an extra B atom in amorphous Ni50Zr50, relaxed from the largest voids, mean over sites
functional: DFT (r2SCAN)
remark: a learned potential made the glass
QTAIM charge of B at the saddle point of the hop with the smallest migration barrier: -0.96 e
Bader volume of B at the saddle point of the lowest-barrier hop: 12.2 Å3
local moment on the B atom at the top of the lowest migration barrier: 0 μB
distance between B and the closest neighboring atom at the saddle point of the lowest-barrier jump: 1.92 Å

amorphous Ru46W28N26 with one added B atom, relaxation started from the biggest holes in the network, averaged over sites
functional: DFT (r2SCAN)
remark: a learned potential made the glass
Bader charge of B at its equilibrium site: 0.77 e
Bader volume of B at rest: 5.8 Å3
magnetic moment of B at rest: 0 μB
nearest-neighbor distance of B in the relaxed structure: 1.55 Å

h-BN (space group P63/mmc), N on B's site next to O on N's site, at the measured lattice, charge -1, atom: B with 1 O at 1.37 Å and 2 N at 1.45 Å, 1.4 Å from the defect
functional: DFT (r2SCAN)
QTAIM atomic charge of B in the ground state: 2.27 e
shift in the QTAIM atomic charge of B from its value in the defect-free crystal: 0.05 e

IrO2 (space group P42/mnm), B trapped at a vacancy of Ir, B adjacent to 3 O
functional: DFT (r2SCAN)
QTAIM atomic charge q(B): 2.39 e
Bader atomic volume of boron: 1.6 Å3

Ta (space group P42/mnm), B migration by the interstitial mechanism, at the highest saddle for diffusion in three dimensions, B next to 5 Ta
functional: DFT (r2SCAN)
QTAIM atomic charge q(B): -1.46 e
Bader atomic volume of boron: 11.8 Å3

trimethylsilylated α-cristobalite SiO2(101) (2.4 OSiMe3/nm², 2.4 OH/nm²), B atom (bonded to 3 H, and to O of the surface) of intact adsorbed BH3, coverage 0.61 × 10¹⁴ cm⁻²
functional: r2SCAN on r2SCAN+rVV10 geometries
remark: one of several forms of this termination; at best metastable, as a reacted form is lower
Q_Bader of B (ground state): 1.88 e
q_Bader(B) with the core hole (hole charge included): 0.22 e
increase in the adsorbate's Bader electron population with the core hole (an overestimate of the charge transfer): 0.33

B1 MgO, B–Li complex (B_Mg–Li_Mg), charge 0, atom: B with 3 O at 1.40 to 1.43 Å, 2 Mg at 2.41 Å and 1 Li at 2.43 Å, part of the defect
functional: DFT (r2SCAN)
QTAIM atomic charge of B in the ground state: 2.34 e

WN (space group Pm-3m), interstitial B diffusion, highest saddle point along the three-dimensional migration path, B with 1 N in its first coordination shell
functional: DFT (r2SCAN)
QTAIM atomic charge q(B): 0.60 e
Bader atomic volume of boron: 5.1 Å3

single B atom inserted into amorphous Ta4N5, in one cell, at the highest saddle of the easiest endless path, with nearby atoms N 1.44, N 1.46, Ta 2.36, Ta 2.39, Ta 2.41, Ta 2.62, Ta 2.77 Å away
functional: DFT (r2SCAN)
remark: a learned potential made the glass
Bader charge QB of boron: 1.54 e
B partial volume (approx.): 4.9 Å3
largest displacement magnitude among host atoms (on N): 0.34 Å

an extra B atom in amorphous Pd80Si20, relaxed from the largest voids, mean over sites
functional: DFT (r2SCAN)
remark: a learned potential made the glass
QTAIM charge of B at the saddle point of the hop with the smallest migration barrier: 0.45 e
Bader volume of B at the saddle point of the lowest-barrier hop: 6.4 Å3
local moment on the B atom at the top of the lowest migration barrier: 0 μB
distance between B and the closest neighboring atom at the saddle point of the lowest-barrier jump: 1.98 Å

bare Mo(110) surface, B atom (bonded to 3 H, and to 3 Mo of the surface) of intact adsorbed BH3, coverage 0.89 × 10¹⁴ cm⁻²
functional: r2SCAN on r2SCAN+rVV10 geometries
Q_Bader of B (ground state): 0.94 e
q_Bader(B) with the core hole (hole charge included): -0.59 e
increase in the adsorbate's Bader electron population with the core hole (an overestimate of the charge transfer): 0.90

TaSi2 (space group P6222), B trapped at a vacancy of Si, B next to 7 Si and 5 Ta
functional: DFT (r2SCAN)
QTAIM atomic charge q(B): -0.77 e
Bader atomic volume of boron: 11.7 Å3

zinc-blende GaAs (space group F-43m), As–B complex (As_Ga–B_Ga), charge 0, atom: B with 4 As at 2.10 to 2.18 Å, part of the defect
functional: DFT (r2SCAN)
QTAIM atomic charge of B in the ground state: 0.25 e

bare wurtzite ZnO(10-10), B atom (in BCl2; bonded to 2 Cl, and to O of the surface) of reacted BCl3 (split into BCl2 (on O and Zn) and Cl (on Zn)), coverage 0.75 per nm²
functional: r2SCAN on r2SCAN+rVV10 geometries
remark: other products may be lower
Q_Bader of B (ground state): 2.16 e

bare Pd(111) surface, B atom (in B2H5; bonded to 3 H and B, and to 2 Pd of the surface; one of 2 alike) of reacted B2H6 (split into B2H5 (on Pd) and H (on Pd)), coverage 0.95 × 10¹⁴ cm⁻²
functional: r2SCAN on r2SCAN+rVV10 geometries
remark: other products may be lower
Q_Bader of B (ground state): 1.32 e
q_Bader(B) with the core hole (hole charge included): -0.32 e
increase in the adsorbate's Bader electron population with the core hole (an overestimate of the charge transfer): 1.02